According to B2GP-PLYP-D3(BJ)//ωB97X-D3(BJ), the gas-phase ion-pair formation e⁻ + isoprene → CH2CHCCH2⁺ + CH3⁻ + e⁻ (parent molecule: 2-methyl-1,3-butadiene) (remark: not checked against measurements) has an E$_{th}$ (thermochemical, 0 K) of 11.26 eV.
At the B2GP-PLYP-D3(BJ)//ωB97X-D3(BJ) level, CH$_{3}$CHNHCH(CH$_{3}$)$_{2}$⁻ formation through loss of neutral CH$_{3}$ in DEA to gaseous HNiPr$_{2}$ (parent molecule: diisopropylamine) (remark: not checked against measurements) shows an E$_{th}$ (thermochemical, 0 K) of 3.76 eV.
According to B2GP-PLYP-D3(BJ)//ωB97X-D3(BJ), the dissociative attachment of a free electron to TaH$_{2}$Cl (gas phase, products TaHCl⁻ and H) (remark: not checked against measurements; a ground state's spin is unsure) has an E$_{th}$ (thermochemical, 0 K) of 1.80 eV.
At the CCSD(T)//ωB97X-D3(BJ) level, the dissociative attachment process e + TaOF$_{3}$ → O⁻ + TaF$_{3}$ in the gas phase (remark: not checked against measurements) shows an E$_{th}$ (thermochemical, 0 K) of 6.55 eV.
According to PBE0-D3(BJ)//ωB97X-D3(BJ), the gas-phase dissociative electron attachment e⁻ + Si(nPr)(OMe)3 → Si(OMe)3 + nPr⁻ (remark: not checked against measurements) has an E$_{th}$ (thermochemical, 0 K) of 4.00 eV.
According to CCSD(T)//ωB97X-D3(BJ), the gas-phase ion-pair formation e⁻ + Hdmae → (CH3)2NCHCH2OH⁺ + H⁻ + e⁻ (parent molecule: 2-dimethylaminoethanol) (remark: not checked against measurements) has an E$_{th}$ (thermochemical, 0 K) of 8.51 eV.
At the B2GP-PLYP-D3(BJ)//ωB97X-D3(BJ) level, the gas-phase electron-impact dissociative ionization SeCl(SH) + e⁻ → SH⁺ + SeCl + 2e⁻ (remark: not checked against measurements) shows an E$_{th}$ (thermochemical, 0 K) of 12.62 eV.
According to r²SCAN-D4//ωB97X-D3(BJ), the gas-phase dissociative electron attachment e⁻ + PCl2(NHMe) → PCl(NHMe) + Cl⁻ (remark: not checked against measurements) has an E$_{th}$ (thermochemical, 0 K) of -0.11 eV.
According to B2GP-PLYP-D3(BJ)//ωB97X-D3(BJ), the reaction Co(CO)$_{2}$(NO)(PH$_{3}$)(g) + e⁻ → Co(CO)$_{2}$(PH$_{3}$)(g) + NO⁻(g) (remark: not checked against measurements; spin-contaminated) has an E$_{th}$ (thermochemical, 0 K) of 1.89 eV.
According to PBE0-D3(BJ)//ωB97X-D3(BJ), the gas-phase ion-pair formation e⁻ + nPrOH → CH2CH2OH⁺ (rearranged) + CH3⁻ + e⁻ (parent molecule: 1-propanol) (remark: not checked against measurements) has an E$_{th}$ (thermochemical, 0 K) of 10.17 eV.
At the B2GP-PLYP-D3(BJ)//ωB97X-D3(BJ) level, the gas-phase dissociative electron attachment e⁻ + SnH2(iPr) → SnH(iPr)⁻ + H (remark: not checked against measurements) shows an E$_{th}$ (thermochemical, 0 K) of 0.92 eV.
According to B2GP-PLYP-D3(BJ)//ωB97X-D3(BJ), the gas-phase ion-pair formation e⁻ + MoO(OMe)2 → MoO(OMe)⁻ + OCH3⁺ (rearranged) + e⁻ (remark: not checked against measurements; a ground state's spin is unsure) has an E$_{th}$ (thermochemical, 0 K) of 10.27 eV.
At the ωB97M-V//ωB97X-D3(BJ) level, dissociative electron ionisation of an isolated NbBr$_{2}$ molecule into NbBr⁺, atomic bromine and 2 outgoing electrons (remark: not checked against measurements) shows an E$_{th}$ (thermochemical, 0 K) of 11.36 eV.
At the PBE0-D3(BJ)//ωB97X-D3(BJ) level, the gas-phase dissociative ionization e⁻ + Ru(CO)3(PH3) → Ru(CO)3 + PH3⁺ + 2 e⁻ (remark: not checked against measurements) shows an E$_{th}$ (thermochemical, 0 K) of 11.34 eV.
According to ωB97M-V//ωB97X-D3(BJ), the gas-phase ion-pair formation e⁻ + GaMe2Br → GaMeBr⁺ + CH3⁻ + e⁻ (remark: not checked against measurements) has an E$_{th}$ (thermochemical, 0 K) of 9.97 eV.
According to B2GP-PLYP-D3(BJ)//ωB97X-D3(BJ), dissociative electron attachment to gas-phase SBr producing S⁻ and Br (remark: not checked against measurements) has an E$_{th}$ (thermochemical, 0 K) of 0.39 eV.